Computed values

Calculations on In2YKCl6 [R3] (ordering with R3 symmetry, 70% of pairs unlike) with WC (remark: doubtful: it includes the strain energy of another functional's geometry) yield an energy relative to the R3 order with 100% unlike pairs of 1.282 meV/atom. Calculations on ordered Na0.5Li0.5TaO3 [R3] (ordering with R3 symmetry, 46% of pairs unlike) with DFT (r2SCAN) (remark: doubtful: two programs disagree under PBEsol) yield an energy relative to the R3 order with 100% unlike pairs of 28.57 meV/atom. With RPA@r2SCAN, we obtain for Bi2ScKO6 [R3] (ordering with R3 symmetry, 25% of pairs unlike) an energy relative to the R3 order with 100% unlike pairs of -44.60 meV/atom. Calculations on NbLu2NaO6 [R3] (ordering with R3 symmetry, 75% of pairs unlike) with MACE-MPA-0 (machine-learned potential) yield an energy relative to the R3 order with 100% unlike pairs of -3.373 meV/atom.